Compound & Space group & System & Functional & N(E) within ~0.2 eV of EF [states/eV per atom] & Mean Fermi velocity ⟨vF⟩ [10⁵ m/s] \\
\hline
Y₂AsTe & R3m, no. 160 & constrained to the Sc₂AsTe lattice & r2SCAN+SOC & 0.450 & 4.302 \\